We ran DFT (r2SCAN) on CuPS3 (P42/mnm) and found that its one-dimensional r.m.s. amplitude of vibration of copper atoms at 0 K is 0.055 Å, its one-dimensional r.m.s. amplitude of vibration of phosphorus atoms at 0 K is 0.049 Å and its one-dimensional r.m.s. amplitude of vibration of sulfur atoms at 0 K is 0.056 Å.
When Na5NpO6 (C2/m) is calculated with DFT (r2SCAN), the one-dimensional r.m.s. amplitude of vibration of sodium atoms at 0 K is 0.065 Å, the one-dimensional r.m.s. amplitude of vibration of neptunium atoms at 0 K is 0.027 Å and the one-dimensional r.m.s. amplitude of vibration of oxygen atoms at 0 K is 0.059 Å.
When ZnBeS2 (Pna21) is calculated with DFT (r2SCAN), the one-dimensional r.m.s. amplitude of vibration of zinc atoms at 0 K is 0.045 Å, the one-dimensional r.m.s. amplitude of vibration of beryllium atoms at 0 K is 0.067 Å and the one-dimensional r.m.s. amplitude of vibration of sulfur atoms at 0 K is 0.047 Å.
We ran DFT (r2SCAN) on Cs2LuF5 (C2/m) and found that its one-dimensional r.m.s. amplitude of vibration of cesium atoms at 0 K is 0.047 Å, its one-dimensional r.m.s. amplitude of vibration of lutetium atoms at 0 K is 0.035 Å and its one-dimensional r.m.s. amplitude of vibration of fluorine atoms at 0 K is 0.076 Å.
We ran DFT (r2SCAN) on Fe2Zr3Sc2 (C2/m, No. 12) and found that its one-dimensional r.m.s. amplitude of vibration of scandium atoms at 0 K is 0.049 Å, its one-dimensional r.m.s. amplitude of vibration of zirconium atoms at 0 K is 0.039 Å and its one-dimensional r.m.s. amplitude of vibration of iron atoms at 0 K is 0.047 Å.
When CrAgP2S6 (P2/c, No. 13) is calculated with r²SCAN+rVV10, the one-dimensional r.m.s. amplitude of vibration of silver atoms at 0 K is 0.059 Å, the one-dimensional r.m.s. amplitude of vibration of chromium atoms at 0 K is 0.044 Å, the one-dimensional r.m.s. amplitude of vibration of phosphorus atoms at 0 K is 0.047 Å and the one-dimensional r.m.s. amplitude of vibration of sulfur atoms at 0 K is 0.054 Å.
We ran DFT (r2SCAN) on Ca3Al2Se6O18 (R-3c, No. 167) and found that its one-dimensional r.m.s. amplitude of vibration of calcium atoms at 0 K is 0.050 Å, its one-dimensional r.m.s. amplitude of vibration of aluminum atoms at 0 K is 0.045 Å, its one-dimensional r.m.s. amplitude of vibration of selenium atoms at 0 K is 0.038 Å and its one-dimensional r.m.s. amplitude of vibration of oxygen atoms at 0 K is 0.059 Å.
When Cu2HgSnTeSe3 (Cm) is calculated with r²SCAN+rVV10, the one-dimensional r.m.s. amplitude of vibration of copper atoms at 0 K is 0.055 Å, the one-dimensional r.m.s. amplitude of vibration of mercury atoms at 0 K is 0.045 Å, the one-dimensional r.m.s. amplitude of vibration of tin atoms at 0 K is 0.040 Å, the one-dimensional r.m.s. amplitude of vibration of tellurium atoms at 0 K is 0.040 Å and the one-dimensional r.m.s. amplitude of vibration of selenium atoms at 0 K is 0.045 Å.
When Er4Na5Si4O16F (I-4, No. 82) is calculated with DFT (r2SCAN), the one-dimensional r.m.s. amplitude of vibration of sodium atoms at 0 K is 0.068 Å, the one-dimensional r.m.s. amplitude of vibration of erbium atoms at 0 K is 0.030 Å, the one-dimensional r.m.s. amplitude of vibration of silicon atoms at 0 K is 0.040 Å, the one-dimensional r.m.s. amplitude of vibration of oxygen atoms at 0 K is 0.057 Å and the one-dimensional r.m.s. amplitude of vibration of fluorine atoms at 0 K is 0.062 Å.
When spinel CoCr2O4 (Fd-3m) is calculated with r²SCAN+U, the one-dimensional r.m.s. amplitude of vibration of cobalt atoms at 0 K is 0.039 Å, the one-dimensional r.m.s. amplitude of vibration of chromium atoms at 0 K is 0.035 Å and the one-dimensional r.m.s. amplitude of vibration of oxygen atoms at 0 K is 0.050 Å.
When Mg2SiO4 (P-3m1, No. 164) is calculated with DFT (r2SCAN), the one-dimensional r.m.s. amplitude of vibration of magnesium atoms at 0 K is 0.051 Å, the one-dimensional r.m.s. amplitude of vibration of silicon atoms at 0 K is 0.040 Å and the one-dimensional r.m.s. amplitude of vibration of oxygen atoms at 0 K is 0.052 Å.
When CaSrBa2Te4 (P2/m, No. 10) is calculated with r²SCAN+rVV10, the one-dimensional r.m.s. amplitude of vibration of barium atoms at 0 K is 0.041 Å, the one-dimensional r.m.s. amplitude of vibration of strontium atoms at 0 K is 0.045 Å, the one-dimensional r.m.s. amplitude of vibration of calcium atoms at 0 K is 0.057 Å and the one-dimensional r.m.s. amplitude of vibration of tellurium atoms at 0 K is 0.042 Å.